Simulation summary

With r2SCAN+SOC, we obtain for Bi substituting for As in CaPd2PAs in I4mm, No. 107 (substituted fraction x = 1/9) (remark: doubtful: it includes the strain energy of another functional's geometry) a ΔE_sub of 1.28 eV.
Calculations on Cu substituting for Cd in Rb2MgCdF6 in Fm-3m, No. 225 (substituted fraction x = 1/4) with GGA-PBEsol yield a ΔE_sub of 2.42 eV.
With HSE, we obtain for N substituting for O (3-fold site) in SrTi2Nb2O6 in Cmmm, No. 65 (substituted fraction x = 1/18) (remark: doubtful: it includes the strain energy of another functional's geometry) a ΔE_sub of 3.12 eV.
Calculations on Sr substituting for Zr (6-fold site) in Zr3AlC2 MAX phase (substituted fraction x = 1/18) with GGA-PBEsol yield a ΔE_sub of 5.45 eV.
With r²SCAN, we obtain for Ti substituting for Hf (site 3 of 5) in Hf5ZrC3N3 in P3m1, No. 156 (substituted fraction x = 1/15) a ΔE_sub of 0.42 eV.
Calculations on Pb substituting for In (next to 4 Ga and 8 In) in In6GaBi in P4/mmm, No. 123 (substituted fraction x = 1/24) with MS-B86bl (remark: doubtful: it includes the strain energy of another functional's geometry) yield a ΔE_sub of 0.17 eV.
Calculations on Al substituting for Pt (site 1 of 2) in YRh2Pt in C2/m, No. 12 (substituted fraction x = 1/9) with SevenNet-0 (machine-learned potential) yield a ΔE_sub of -0.60 eV.
With r2SCAN+rVV10, we obtain for Ga substituting for Zn in MgCdZnSe3 in Imm2, No. 44 (substituted fraction x = 1/5) (remark: doubtful: it includes the strain energy of another functional's geometry) a ΔE_sub of 1.44 eV.
With PET-OMAD-S (machine-learned potential), we obtain for Li substituting for Mg in Mg2Sc3Cu in P4/mmm, No. 123 (substituted fraction x = 1/8) a ΔE_sub of 0.49 eV.
Calculations on P substituting for S (3-fold site) in Sb2S2Se in C2/m (1 in 12) with rev-vdW-DF2 (remark: doubtful: it includes the strain energy of another functional's geometry) yield a ΔE_sub of 1.41 eV.
Calculations on Ba substituting for Rb in rubidium hexaiodopalladate(IV) in Fm-3m, No. 225 (substituted fraction x = 1/8) with SevenNet-0 (machine-learned potential) (remark: doubtful) yield a ΔE_sub of -2.35 eV.
With GGA-PBEsol, we obtain for W substituting for Sc in discandium carbide in P-3m1, No. 164 (substituted fraction x = 1/18) a ΔE_sub of 0.81 eV.
Calculations on Zn substituting for In (11-fold site) in Pt2In3 in P-3m1, No. 164 (substituted fraction x = 1/18) with MACE-MPA-0 (machine-learned potential) yield a ΔE_sub of 0.16 eV.
Calculations on Fe substituting for Zn (site 1 of 4) in Cd3Zn4O7 in Cm, No. 8 (substituted fraction x = 1/12) with r²SCAN yield a ΔE_sub of 0.48 eV.
Calculations on Ag substituting for Cd in Cu2CdGeS3Se in Cm, No. 8 (substituted fraction x = 1/4) with PET-OMat-S (machine-learned potential) yield a ΔE_sub of 0.79 eV.
With HSE, we obtain for W substituting for Ti in TiCuSn4 in P4/mcc (1 in 4) (remark: doubtful: it includes the strain energy of another functional's geometry) a ΔE_sub of 0.83 eV.